Crystal & System & Method & Remark & Core-level Y 3d5/2 binding-energy shift (relative to the substrate's own line) [eV] \\
\hline
bixbyite (Ia-3) Y$_{2}$O$_{3}$ with a hydroxylated (111) face carrying bridging OH at an areal density of 3.1 nm⁻² & surface Y atom (bonded to 5 O, and to O of the adsorbate; 1.2 Å below the adsorbate-free surface's top heavy atom) beside the adsorbed product of the step OH* + CF3COOH → O2CCF3* + H2O, coverage 0.52 per nm² & PBEsol ΔSCF on r2SCAN+rVV10 geometries & its lab check passed, but had no case like this; the product may have lower forms; less sure for a transition metal in a compound & 0.61 \\